orthorhombic KLiAu$_2$O$_4$(100) surface [Pmmm, #47] by r2SCAN+rVV10 → VBM depth below vacuum (semi-local functional) 3.92 eV, semi-local DFT electron affinity (EA) 2.33 eV